First-principles data

formula	symmetry	case	theory	remark	result
Zr3PtCu2Al3	P31m	neutral Pt-on-Al antisite, 27-atom cell, from the pure elements	HSE	doubtful: it includes the strain energy of another functional's geometry	formation energy 0.1 eV
Ga2Mg2S2Se3	No. 164	free-standing 2D crystal, 1 layer	LDA	-	hole mass (harmonic mean over directions) 0.354 m_e